We ran DD-PBE0 on HSE06 geometries on F in an interstitial position neighboring a substitutional Zr impurity at the In site (Fᵢ–Zr_In) in bixbyite In₂O₃ (No. 206) (charge +1, spin 1/2, on the In site with 6 O at a mean 2.19 Å, about C1 symmetry, nucleus: In with 6 O at 2.09 to 2.23 Å, 2.13 Å from the atom with the most spin) (remark: a lower, rearranged state exists; the isotropic part lacks core polarization) and found that its ¹¹⁵In isotropic hyperfine constant is -94.3 MHz and its b(¹¹⁵In) (A∥ = a + 2b) is -2.13 MHz.
We ran PBEsol on HSE06 geometries on substitutional S neighboring substitutional In (S_Si–In_Si) in diamond cubic Si (charge 0, spin 1/2, about C3v symmetry, nucleus: In with 3 Si at 2.52 Å and 1 S at 2.69 Å, part of the defect, 3.99 Å from the atom with the most spin) (remark: probably depends on the cell's size; the isotropic part lacks core polarization) and found that its ¹¹⁵In isotropic hyperfine constant is 16.3 MHz and its b(¹¹⁵In) (A∥ = a + 2b) is 6.12 MHz.
When W on In's site next to a vacancy of Zn in InGaZnO4 (P2/m) (Ga and Zn ordered in rows, charge 0, spin 1/2, on the In site with 6 O at a mean 2.19 Å, about C1 symmetry, nucleus: In with 6 O at 2.15 to 2.22 Å, 3.32 Å from the atom with the most spin) is calculated with PBEsol on HSE06 geometries (remark: sensitive to the k-mesh; rough, as it's sensitive to the k-mesh; the isotropic part lacks core polarization), the ¹¹⁵In isotropic hyperfine constant is 303 MHz and the b(¹¹⁵In) (A∥ = a + 2b) is 2.48 MHz.
When a P monovacancy neighboring a substitutional C impurity at the P site (V_P–C_P) in zinc-blende InP (charge +1, spin 1/2, about Cs symmetry, nucleus: In with 4 P at 2.55 to 2.60 Å, 8.4 Å from the atom with the most spin, mean of 2 alike) is calculated with HSE06 (remark: this charge is never the stable one; rough, as it's sensitive to the k-mesh; the isotropic part lacks core polarization), the ¹¹⁵In isotropic hyperfine constant is 32.9 MHz and the b(¹¹⁵In) (A∥ = a + 2b) is 1.65 MHz.